Within revPBE, TiWO5 [I4mm] is found to have a formation energy of -2.31 eV per atom.
WHfO4 [Cmmm] was studied in LDA, where its formation energy equals -2.97 eV per atom.
Mn2FeCoNi12 [I4/mmm] was studied in PBE (remark: doubtful: it includes the strain energy of another functional's geometry), where its formation energy equals -0.07 eV per atom.
Cs2Pb2Cl3I3 [Pmm2] was studied in PBE, where its formation energy equals -1.34 eV per atom.
CrFeBAs [Pmn21] was studied in PBE, where its formation energy equals 0.07 eV per atom.
Within PBE, Pb2SnSe4 [Ama2] is found to have a formation energy of -0.43 eV per atom.
AuYO2 [P3m1] was studied in PBE, where its formation energy equals -1.64 eV per atom.
CdSnO2 [P4mm] was studied in rev-vdW-DF2, where its formation energy equals -1.12 eV per atom.
Within rev-vdW-DF2, Pt4S3Se5 [P3m1] (P3m1 order with 12% unlike pairs) is found to have a formation energy of -0.40 eV per atom.
Within PET-OMat-S (machine-learned potential), MoCo2Al [Fm-3m] is found to have a formation energy of -0.20 eV per atom.
SnGeSi14 [Amm2] was studied in r2SCAN (remark: doubtful: it includes the strain energy of another functional's geometry), where its formation energy equals 0.04 eV per atom.
Within PBE, TaNb2N3 [Amm2] is found to have a formation energy of -1.14 eV per atom.